First-principles data

- monoclinic Ca2IrNiO6 in C2/m, Pd_Ir, 1 in 4: GGA-PBEsol mean density of states in a window of roughly ±0.4 eV centred on EF 0.514 states/eV per atom, spin polarization ratio near the Fermi energy -15.27 %, total spin magnetic moment of the cell 2.95 μ_B, highest spin moment of any atom 0.757 μ_B
- trigonal HfTaSe3Te in P3m1, Sb_Te, 1 in 4: MACE-MPA-0 (machine-learned potential) (remark: doubtful: it includes the strain energy of another functional's geometry) substitutional energy 1.04 eV
- monoclinic Sn2Si4C5Ge in P2, V_C^0 (site 2 of 3), 48-atom cell, from the pure elements: HSE (remark: doubtful: it includes the strain energy of another functional's geometry) ΔEf 1.43 eV
- monoclinic Ti6N5 in C2/m, V_N^0 (site 1 of 3), 33-atom cell: MVS mean density of states in a window of roughly ±0.4 eV centred on EF 0.418 states/eV per atom
- orthorhombic Sr2CuO3 in Immm, Mg_Cu, 1 in 5: r2SCAN+SOC (remark: doubtful: it includes the strain energy of another functional's geometry) substitutional energy -2.65 eV
- orthorhombic TiTaMo2 in Cmcm, (0 0 1) surface plane, 9.0 Å film: r2SCAN+SOC E_vac − EF 4.64 eV
- monoclinic SrMnZrN3 in P21/m, (1 1 0) surface plane, 9.0 Å film: HSE (remark: doubtful) valence band maximum below the vacuum level 3.24 eV
- tetragonal Nb14MoIn in P4/mmm, Ta_Nb (site 2 of 5), 1 in 28: PET-MAD-S 1.6 (machine-learned potential) substitutional energy 0.04 eV
- orthorhombic Mg3Au2In in Pmc21, (1 1 0) surface plane, 7.9 Å film: r²SCAN (remark: doubtful) mean density of states in a window of roughly ±0.2 eV centred on EF 0.348 states/eV per atom
- orthorhombic Zn5S3Se2 in Imm2, (1 0 0) surface plane, 5.8 Å film: GGA-PBEsol computed lowest direct bandgap 2.242 eV
- trigonal YAgSe2 in P-3m1, (11-20) surface plane, 16.1 Å film: r²SCAN electron affinity 3.62 eV
- ScTiIr in P-62m, (10-10) surface, 3.8 Å film: GGA-PBEsol E_vac − EF 3.03 eV
- trigonal TaSn4Se10 in P-3m1, V_Se^0 (site 4 of 5), 45-atom cell: r2SCAN+D3(BJ) (remark: doubtful: the cells may differ in a second way, such as a distortion that only some of them made, so their differences needn't come from the stated change) maximum host-atom displacement 0.687 Å
- tetragonal Ir8Pd in I4/mmm, (1 0 0) surface plane, 8.1 Å film: GGA-PBEsol computed band gap 0.00 eV
- monoclinic PtNiCu6 in C2/m, (0 1 0) surface plane, 5.5 Å film: SOGGA (remark: doubtful) mean density of states in a window of roughly ±0.2 eV centred on EF 0.623 states/eV per atom
- trigonal HfZrSSe3 in P3m1, I_S (next to 3 Zr), 1 in 6: DD-RSH-CAM (remark: doubtful) computed largest energy gap near the Fermi level 0.475 eV, total spin magnetic moment of the cell 0.500 μ_B, highest spin moment of any atom 0.107 μ_B
- rhombohedral InAl3P2As2 in R3m, Si_P (next to 1 Al and 3 In), 1 in 8: DSH (remark: doubtful) computed largest energy gap near the Fermi level 1.102 eV, total spin magnetic moment of the cell 0.000 μ_B, highest spin moment of any atom 0.000 μ_B
- rhombohedral CsNa2YBr6 in R3: HSE computed largest energy gap near the Fermi level 5.554 eV, computed occupied-unoccupied gap 5.554 eV
- orthorhombic Zr3AuC in Cmcm, Au_Zr^0 (14-fold site), 30-atom cell, from the pure elements: r2SCAN+SOC (remark: doubtful: it includes the strain energy of another functional's geometry) ΔEf 2.36 eV
- hexagonal Ti6NiAl2 in P-62m, V_Ti^0 (13-fold site), 27-atom cell: GGA-PBEsol mean density of states in a window of roughly ±0.4 eV centred on EF 1.057 states/eV per atom
- orthorhombic Ge2N2O in Cmc21, Re_Ge, 12.5% Re: r²SCAN computed largest energy gap near the Fermi level 2.093 eV, computed occupied-unoccupied gap 0.738 eV
- Ni2CuAl3 in P4/mmm, (110) surface, 4.1 Å film: HSE03 (remark: doubtful) mean density of states in a window of roughly ±0.2 eV centred on EF 0.406 states/eV per atom
- tetragonal HfZrNb2Si2 in I4mm: r²SCAN volume 17.9 A^3/atom
- orthorhombic FePd5Cu6 in Immm, (0 0 1) surface plane, 11.5 Å film: GGA-PBEsol mean nearest-neighbour distance 2.546 Å, slab thickness d between the centres of the outermost atoms 9.660 Å, shortest nearest-neighbor distance 2.497 Å